Computed values

compound & symmetry & system & method & result \\
\hline
Y2IrSi & Amm2 & - & r2SCAN & DOS within ~0.2 eV of E$_F$ 0.629 states/eV per atom; ⟨v$_F$⟩ 3.337 10⁵ m/s; polarization-averaged intraband plasma energy 3.099 eV; direction-averaged ρλ 21.18 10⁻¹⁶ Ω m² \\
orthorhombic La$_2$Pt$_4$ZnAg$_3$ & C222 & biaxially strained by +2% in the (100) plane & r2SCAN & distance from zinc to the furthest atom in its first coordination sphere 2.876 angstrom; lattice strain Δd/d$_0$ of the (100) planes -1.976 % \\
tetragonal MgHfZn & P4/nmm & - & r2SCAN & cell length a 3.277 angstrom; unit cell dimension c 10.70 angstrom; calculated density 7.750 g/cm³; average nearest-neighbor distance 2.827 angstrom \\
tetragonal V$_8$Ir & I4/mmm & - & HSEsol & V/N 12.7 Å^3/atom \\
tetragonal W$_2$Ru$_3$Al & P4/mmm & keeping the Ti$_2$Ru$_3$Al lattice & HSE12s+SOC & calculated band gap E$_g$ 0.00 eV \\
orthorhombic Nb$_5$Ge & Cmmm & - & HSE06 & DOS within ~0.4 eV of E$_F$ 0.630 states/eV per atom; Hill shear modulus 59.48 GPa; isotropic Young's modulus in the Voigt–Reuss–Hill (VRH) scheme 161.2 GPa; max. Γ phonon freq. (computed cell) 255.1 cm⁻¹; polycrystalline Poisson's ratio ν (Hill average) 0.355; polycrystalline P-wave velocity 5.547 km/s \\
trigonal InGaS$_2$ & P3m1 & - & LDA (VWN) & effective mass of electrons 0.15 mₑ \\
trigonal ZrTiMo & P3m1 & - & r2SCAN & DOS within ~0.2 eV of E$_F$ 0.895 states/eV per atom; ⟨v$_F$⟩ 2.972 10⁵ m/s; polarization-averaged intraband plasma energy 4.024 eV; Drude plasma frequency for light polarized in the basal plane 2.764 eV; Drude plasma energy ħω_p along the c axis 5.770 eV; direction-averaged ρλ 12.98 10⁻¹⁶ Ω m² \\